DFT results

We ran r2SCAN+rVV10 on BeSiAsP (Cc) and found that its K0 is 93 GPa.